We ran r2SCAN on intermetallic BaCa2Pt (Cmcm, no. 63) and found that its elastic tensor component C44 is 10.2 GPa, its elastic tensor component C55 is 17.0 GPa and its elastic tensor component C66 is 13.9 GPa. When intermetallic MgZr2Pd3 (P4/mmm, no. 123) is calculated with r2SCAN, the unscreened Drude plasma energy is 5.09 eV, the minimum unscreened ħω_p over polarizations is 4.01 eV, the lowest plasmon energy is 11.86 eV, the −Re(ε)/Im(ε) at a wavelength of 633 nm is 0.72, the absorptance averaged over the solar spectrum in the opaque limit is 35 % and the luminous transmittance T_lum for a 10 nm thin film is 44 %. When ordered ScZrSb0.5As0.5 (I4mm, no. 107) is calculated with r2SCAN, the imaginary part of the interband dielectric function at 0.5 eV is 63, the imaginary part of the interband dielectric function at 0.75 eV is 48, the imaginary part of the interband dielectric function at 1 eV is 25, the imaginary part of the interband dielectric function at 1.25 eV is 20, the imaginary part of the interband dielectric function at 1.5 eV is 18 and the imaginary part of the interband dielectric function at 2 eV is 15. We ran r2SCAN on ZrRh (Pnma) and found that its imaginary part of the interband dielectric function at 3 eV is 19 and its imaginary part of the interband dielectric function at 5 eV is 14. When ordered Sn0.5Ge0.5Te (R-3m, no. 166) is calculated with r2SCAN+rVV10, the electron effective mass m* is 0.13 mₑ. When intermetallic Au5ZnIn (Cmcm, no. 63) is calculated with r2SCAN, the volume-normalized absorption cross section of a small nanosphere in water (400–700 nm) is 18 μm²/μm³ and the volume-normalized absorption cross section of a small nanosphere in water (700–1350 nm) is 3.2 μm²/μm³. We ran r2SCAN on Zr4Os2N (Fd-3m) and found that its Zr 4d contribution to N(E_F) in states per eV per Zr atom is 0.28, its Os 5d contribution to N(E_F) in states per eV per Os atom is 0.30 and its N 2p contribution to N(E_F) in states per eV per N atom is 0.024. We ran r2SCAN on intermetallic Ba2MgIn3Sn4 (P-4m2, no. 115) and found that its real part of the dielectric constant at a wavelength of 633 nm is 5.3 and its ε_2 at 633 nm is 26. We ran r2SCAN+U on bismuth gallium chromium oxide (BiGaCrO5) (C2/c, no. 15) and found that its formation energy from the elements is -1.83 eV per atom. When intermetallic MgHf2Pt9 (P4/mmm, no. 123) is calculated with r2SCAN, the CIE 1976 lightness is 82, the colour parameter a* is 0.00, the yellowness (b*) is -2 and the chroma C* is 2. We ran r2SCAN+rVV10 on radium dysprosium silver sulfide (RaDyAgS3) (C2/m, no. 12) and found that its electron effective mass along b is 0.33 mₑ, its effective mass of electrons at an angle of 2° to the crystallographic c axis is 0.40 mₑ and its m_n* at 2° to the bc-plane normal is 1.1 mₑ. We ran r2SCAN+rVV10 on zinc aluminum antimonide (ZnAlSb2) (I-42d, no. 122) and found that its main component V_zz of the EFG tensor at Zn is 0.70 ×10²¹ V/m², its η_Q(Zn) is 0.00, its size of the Zn NMR quadrupolar coupling C_Q is 2.07 MHz, its highest nuclear quadrupole resonance frequency of zinc is 0.620 MHz, its main component V_zz of the EFG tensor at Al is 0.19 ×10²¹ V/m² and its η_Q(Al) is 0.00.